With DFT-PBEsol, we obtain for AgGaMg2Se4 (No. 121) a hole effective mass (harmonic mean over directions) of 0.409 m0, a G_Hill of 16.19 GPa, an aggregate Young's modulus Y (VRH) of 44.07 GPa, a C11 of 67.49 GPa and a C12 of 48.04 GPa.

Calculations on Ba6In4O10SeTe (No. 139) with DFT-r2SCAN yield a hole effective mass (harmonic mean over directions) of 0.771 m0 and a formation energy referenced to the P4/mmm phases of Ba3In2O5Se and Ba3In2O5Te of 3.175 meV/atom.

With DFT-r2SCAN, we obtain for ordered Zn0.5Hg0.5Se (No. 8) a hole effective mass (harmonic mean over directions) of 0.137 m0, a G_Hill of 19.31 GPa, an aggregate Young's modulus Y (VRH) of 51.97 GPa, a formation energy referenced to the P63mc phases of ZnSe and HgSe of 21.70 meV/atom, an isotropic Poisson ratio (VRH) of 0.346 and an isotropic aggregate VP of 3.475 km s⁻¹.

With DFT-HSE06, we obtain for AsBa3O2PSe6 (No. 156) (remark: doubtful) a hole effective mass (harmonic mean over directions) of 0.670 m0.

Calculations on Be6Mn8O24SSeSi6 (No. 195) with DFT-r2SCAN (remark: not the ground state; doubtful) yield a hole effective mass (harmonic mean over directions) of 7.222 m0.

Calculations on MgIn2SnO6 (R3) with DFT-HSE06 (remark: doubtful) yield a hole effective mass (harmonic mean over directions) of 1.696 m0.

With DFT-PBEsol, we obtain for Br5ClKNa2Y (No. 1) (remark: doubtful) a hole effective mass (harmonic mean over directions) of 6.767 m0.

Calculations on AcLaTl2Te3Se (Pm) with DFT-r2SCAN yield a hole effective mass (harmonic mean over directions) of 0.314 m0, a G_Hill of 16.27 GPa, an aggregate Young's modulus Y (VRH) of 40.88 GPa, a formation energy referenced to the P2/m phases of AcLaTl2Se4 and AcLaTl2Te4 of 8.846 meV/atom, an isotropic Poisson ratio (VRH) of 0.256 and an isotropic aggregate VP of 2.719 km s⁻¹.

Calculations on a 2D form of Cl2PtTe (No. 2) (thickness of 4 layers) with rev-vdW-DF2 (remark: doubtful) yield a hole effective mass (harmonic mean over directions) of 0.868 m0.

Calculations on AgS2Y (No. 12) with DFT (LDA) yield a hole effective mass (harmonic mean over directions) of 0.410 m0.

With DFT-r2SCAN, we obtain for HfZr3Pt4Ga2Bi2 (C2) a hole effective mass (harmonic mean over directions) of 0.420 m0 and a formation energy referenced to the I-42d phases of Zr2Pt2GaBi and Hf2Pt2GaBi of -0.316 meV/atom.

Calculations on Mn2GeBr6 (C2/m) with HISS (remark: doubtful: differences from other cells or methods may come from unequal k-meshes, smearings or other settings) yield a hole effective mass (harmonic mean over directions) of 1.026 m0.

Calculations on At2Cd (No. 12) with DFT (LDA) yield a hole effective mass (harmonic mean over directions) of 0.601 m0.

With r2SCAN+D3(BJ), we obtain for S3Se3TiZr2 (No. 8) a hole effective mass (harmonic mean over directions) of 0.268 m0.

Calculations on Mg4ZrTi3O12 (P-1) with DFT-PBEsol yield a hole effective mass (harmonic mean over directions) of 0.759 m0, a G_Hill of 102.7 GPa, an aggregate Young's modulus Y (VRH) of 260.5 GPa, an ω_max(Γ) of the simulation cell of 771.6 cm^-1, an isotropic Poisson ratio (VRH) of 0.268 and an isotropic aggregate VP of 8.707 km s⁻¹.

With rVV10, we obtain for NiO2 (No. 166) a hole effective mass (harmonic mean over directions) of 3.358 m0.

Calculations on Ir2K2SeTe3 (No. 8) with DFT-PBEsol yield a hole effective mass (harmonic mean over directions) of 0.978 m0 and a formation energy referenced to the R-3m phases of KIrTe2 and KIrSe2 of 17.43 meV/atom.

With EV93, we obtain for Se2TeZn3 (No. 24) (remark: doubtful) a hole effective mass (harmonic mean over directions) of 0.413 m0.

Calculations on AgBS2 (No. 4) with DFT-r2SCAN yield a hole effective mass (harmonic mean over directions) of 1.291 m0, a G_Hill of 13.05 GPa, an aggregate Young's modulus Y (VRH) of 34.84 GPa, an isotropic Poisson ratio (VRH) of 0.335, an isotropic aggregate VP of 3.644 km s⁻¹ and a polycrystalline shear wave velocity of 1.815 km s⁻¹.

Calculations on Ir4Li3NaSn4Ti4 (No. 215) with DFT (LDA) yield a hole effective mass (harmonic mean over directions) of 0.869 m0.

Calculations on CaSn2O3 (Pnma) with r2SCAN+D3(BJ) yield a hole effective mass (harmonic mean over directions) of 1.064 m0.

With DFT-r2SCAN, we obtain for O3SbSc (No. 160) (remark: doubtful) a hole effective mass (harmonic mean over directions) of 1.752 m0.

With BEEF-vdW, we obtain for O4SiTi (No. 186) (remark: doubtful) a hole effective mass (harmonic mean over directions) of 1.862 m0.

Calculations on AlO3Sc (No. 11) with r2SCAN+rVV10 (remark: doubtful) yield a hole effective mass (harmonic mean over directions) of 2.241 m0.